Computed values

[GGA-PBEsol] Cu₂PdSc₈ in C2/m, (110) face, 8.9 Å thick film: near-Fermi-level density of states (DOS, window half-width ≈ 0.2 eV) = 1.451 states/eV per atom
[HSE] Sc4CoCu3 in P4/mmm, (110) surface, 8.9 Å film (remark: doubtful): near-Fermi-level density of states (DOS, window half-width ≈ 0.2 eV) = 0.525 states/eV per atom
[GGA-PBEsol] MoUC₂ in Pnma, (100) face, 11.2 Å thick film: near-Fermi-level density of states (DOS, window half-width ≈ 0.2 eV) = 1.221 states/eV per atom
[BEEF-vdW] Ca2AgGaN in P21/m, (010) surface, 7.2 Å film: near-Fermi-level density of states (DOS, window half-width ≈ 0.2 eV) = 0.356 states/eV per atom
[DFT-LDA] ScHf2Zn9 in C2/m, (100) surface, 12.5 Å film: near-Fermi-level density of states (DOS, window half-width ≈ 0.2 eV) = 0.665 states/eV per atom
[HSE] AgTiZr in I4mm, (100) face, 9.3 Å thick film: near-Fermi-level density of states (DOS, window half-width ≈ 0.2 eV) = 0.605 states/eV per atom
[GGA-PBEsol] RaN₂ in C2/c: near-Fermi-level density of states (DOS, window half-width ≈ 0.2 eV) = 0.563 states/eV per atom
[r²SCAN] Zn₅MnHf₆ in Immm, (001) face, 20.5 Å thick film: near-Fermi-level density of states (DOS, window half-width ≈ 0.2 eV) = 0.592 states/eV per atom
[r2SCAN+SOC] Hf5Ru6Sn in Immm, (001) surface, 13.6 Å film: near-Fermi-level density of states (DOS, window half-width ≈ 0.2 eV) = 0.489 states/eV per atom
[r2SCAN+rVV10] InCu₂Mn in Fm-3m: near-Fermi-level density of states (DOS, window half-width ≈ 0.2 eV) = 0.328 states/eV per atom, average Fermi velocity = 8.371 10⁵ m/s, spin polarization near EF = -19.84 %, largest local spin magnetic moment μ_spin = 4.040 μ_B
[HSE] SnGe2 in Cmcm, (001) surface, 13.7 Å film, hydrogen-capped: near-Fermi-level density of states (DOS, window half-width ≈ 0.2 eV) = 0.028 states/eV per atom
[r2SCAN+SOC] Nb2CSb in R-3m, (11-20) surface, 11.4 Å film: near-Fermi-level density of states (DOS, window half-width ≈ 0.2 eV) = 0.639 states/eV per atom
[r²SCAN] Nb4CrSi3 in I4/mcm, (101) surface, 4.4 Å film: near-Fermi-level density of states (DOS, window half-width ≈ 0.2 eV) = 0.688 states/eV per atom
[HSE03] Ir₅Ta in Cmmm: near-Fermi-level density of states (DOS, window half-width ≈ 0.2 eV) = 0.440 states/eV per atom
[HSE] TiAu3Zn2 in P4/mmm, (110) surface, 8.6 Å film: near-Fermi-level density of states (DOS, window half-width ≈ 0.2 eV) = 0.361 states/eV per atom, largest local spin magnetic moment μ_spin = 1.462 μ_B
[GGA-PBEsol] TiTaAl2C4 in C2/m, (010) surface, 7.7 Å film: near-Fermi-level density of states (DOS, window half-width ≈ 0.2 eV) = 0.350 states/eV per atom
[DFT-LDA] Al₂AgTi in P4mm, (110) face, 10.5 Å thick film: near-Fermi-level density of states (DOS, window half-width ≈ 0.2 eV) = 0.647 states/eV per atom
[WC] VHfGe in P4/nmm, (001) face, 14.4 Å thick film: near-Fermi-level density of states (DOS, window half-width ≈ 0.2 eV) = 1.009 states/eV per atom
[GGA-PBEsol] Ir₂USi₂ in P4/nmm, (100) face, 8.1 Å thick film (remark: not the ground state): near-Fermi-level density of states (DOS, window half-width ≈ 0.2 eV) = 1.504 states/eV per atom, spin polarization near EF = 60.42 %, largest local spin magnetic moment μ_spin = 1.695 μ_B
[TASK] Au₂Pd₅Te in I4/mmm: near-Fermi-level density of states (DOS, window half-width ≈ 0.2 eV) = 0.573 states/eV per atom
[HSE] CoTa₄Si in I422, (100) face, 6.1 Å thick film: near-Fermi-level density of states (DOS, window half-width ≈ 0.2 eV) = 0.749 states/eV per atom
[r²SCAN] Sn₂AuLi₂ in I4₁/amd, (001) face, 14.7 Å thick film: near-Fermi-level density of states (DOS, window half-width ≈ 0.2 eV) = 0.399 states/eV per atom
[DFT-LDA] CoNi4 in I4/m, (001) surface, 6.9 Å film: near-Fermi-level density of states (DOS, window half-width ≈ 0.2 eV) = 1.523 states/eV per atom, spin polarization near EF = -80.83 %, largest local spin magnetic moment μ_spin = 1.862 μ_B
[DFT-LDA] Sn₅Se₆ in C2/m, (010) face, 18.4 Å thick film: near-Fermi-level density of states (DOS, window half-width ≈ 0.2 eV) = 0.272 states/eV per atom
[HSE12s] AlAg₅La₆, (010)-oriented film, ≈8-Å-thick layer, film plane {110} in the underlying cubic frame, outermost Ag exchanged for Zn (remark: doubtful): near-Fermi-level density of states (DOS, window half-width ≈ 0.2 eV) = 0.811 states/eV per atom
[DFT-LDA] Al₆Cu₃Ir in P3m1: near-Fermi-level density of states (DOS, window half-width ≈ 0.2 eV) = 0.184 states/eV per atom
[GGA-PBEsol] Mg4ZnIn5 in P-1, (001) surface, 13.5 Å film (remark: doubtful): near-Fermi-level density of states (DOS, window half-width ≈ 0.2 eV) = 0.419 states/eV per atom
[r²SCAN] Zr₂Hf₃CN₄ in I4/mmm, (110) face, 4.5 Å thick film: near-Fermi-level density of states (DOS, window half-width ≈ 0.2 eV) = 0.450 states/eV per atom
[GAM] Y₂Sb in P4/nmm, (100) face, 11.0 Å thick film: near-Fermi-level density of states (DOS, window half-width ≈ 0.2 eV) = 1.137 states/eV per atom
[SCAN+rVV10] PtMg₂SrSi in I4mm, (100) face, 8.8 Å thick film: near-Fermi-level density of states (DOS, window half-width ≈ 0.2 eV) = 0.460 states/eV per atom
[r2SCAN+D3(BJ)-ATM] Cu₅Pd₆Ge in Cmmm, (010) face, 18.9 Å thick film (remark: doubtful): near-Fermi-level density of states (DOS, window half-width ≈ 0.2 eV) = 0.319 states/eV per atom
[HSE] NbTiHfN₃ in P3m1, (11-20) face, 4.6 Å thick film: near-Fermi-level density of states (DOS, window half-width ≈ 0.2 eV) = 0.335 states/eV per atom